Li₂SnI₄ in P1, No. 1, P1 order with 38% unlike pairs; HSE12 (remark: doubtful: it includes the strain energy of another functional's geometry); energy relative to the C2/m ordering: 3.939 meV atom⁻¹
WAlO4 in P21/c; PET-MAD-S 1.6 (machine-learned potential); energy relative to the C2/m ordering: 138.1 meV atom⁻¹